Computed values

Rb2BaCd2SeS3 (Cm, No. 8) by TPSSh -> calculated E_g 2.39 eV
AlBN2 (P-4m2, No. 115), neutral Al monovacancy, 32-atom cell by LMBJ (remark: doubtful) -> net spin magnetic moment per cell 1 Bohr magnetons, maximum atom-resolved spin moment 0.408 Bohr magnetons
Sr2FeAuO6 (R-3), Ca substituting for Sr, 1 in 6 by DFT (PBEsol) (remark: not the ground state; doubtful) -> substitutional energy 0.05 eV
zinc metagermanate ilmenite, Fe dopant on a Zn site, 1 in 8 by DFT (PBEsol) -> net spin magnetic moment per cell 4.074 Bohr magnetons, maximum atom-resolved spin moment 3.443 Bohr magnetons
Ti2Nb3Ta2C7 (Cm, No. 8) by MS-B86bl -> electronic density of states near the Fermi level (within about 0.4 eV) 0.322 states/eV per atom
Ba2PdAu3Ga4 (P-4m2, No. 115) by DFT (PBEsol) -> electronic density of states near the Fermi level (within about 0.4 eV) 0.519 states/eV per atom
Cs2PdI2Cl4 (I4/mmm, No. 139), neutral I-on-Cl antisite defect, 36-atom cell, from the pure elements by DFT (r2SCAN) -> E_f 0.79 eV
MgPt6Pd (Fm-3m, No. 225), neutral Pd-on-Mg antisite defect, 32-atom cell by DFT (r2SCAN) -> electronic density of states near the Fermi level (within about 0.4 eV) 1.087 states/eV per atom
Rb2PtTe2 (Immm, No. 71) by DFT-LDA (remark: doubtful: it includes the strain energy of another functional's geometry) -> heat of formation -0.76 eV atom⁻¹
MoRu2Si (P4/mmm) by DFT (PBEsol) -> Θ_D (elastic) 533.4 K
Fe2PtNi4 (Cm, No. 8), (010) surface, 6.4 Å film by DFT (PBEsol) -> total magnetic moment per atom 1.27 μ_B/atom
Zn3Al2Sn3N8 (Pm, No. 6), Pb dopant on a Sn site (site 1 of 3), 1 in 6 by hybrid DFT (HSE06) -> substitutional energy 2.08 eV
In2AlGa3P6 (Cm, No. 8) by DFT (r2SCAN) -> mean atomic volume 22.2 A^3/atom
SrS3 (strontium trisulfide) (Aea2, No. 41), (100) surface, 16.9 Å film by DFT (r2SCAN) -> surface formation energy 0.33 J/m²
Ti2GaC (R-3m, No. 166) by DFT (r2SCAN) -> electronic density of states near the Fermi level (within about 0.2 eV) 0.314 states/eV per atom, ⟨v_F⟩ 4.697 10⁵ m/s
FeCoGa (I4mm, No. 107), neutral Ga-on-Co antisite defect, 27-atom cell by DFT (PBEsol) -> electronic density of states near the Fermi level (within about 0.4 eV) 0.809 states/eV per atom, electron spin polarization in an energy window around E_F -40.06 %, net spin magnetic moment per cell 27.59 Bohr magnetons, maximum atom-resolved spin moment 2.207 Bohr magnetons